{"formula": "wurtzite GaN with P on 8.33% of the anion sites", "case": "stress-free, Ga48P4N44 cell, single domain", "xc": "r²SCAN+rVV10", "remark": "this method missed its lab check", "33 component of the piezoelectric strain tensor d [pm/V]": 2.5, "31 component of the piezoelectric strain tensor d [pm/V]": -1.3, "15 component of the piezoelectric strain tensor d [pm/V]": -2.9, "film piezoelectric modulus d33,f under substrate clamping, along c [pm/V]": 1.90}
{"formula": "SiC (carborundum)", "sg": "P6₃mc", "case": "Si_C at the C core of the basal-plane 30° Shockley partial dislocation, 4H polytype, Burgers vector 1/3⟨1-100⟩, line along ⟨11-20⟩, glide plane (0001), core structure: glide set, with its core atoms paired along the line, one defect per 12.3 Å of line", "xc": "DFT-r2SCAN", "remark": "this method missed its lab check in Si", "defect–dislocation binding energy for q = 0, positive for attraction [eV]": 2.28, "defect–dislocation binding energy for q = +1, positive for attraction [eV]": 2.77}